Simulation summary

Compound	Space group	Case	Method	Density of states within about 0.2 eV of the Fermi energy [states/eV per atom]
HfZrTaS6	R3	in the HfZrTaSe6 lattice	rev-vdW-DF2	0.504
Ni2AgSn	Ama2	at 2 GPa	TM	0.626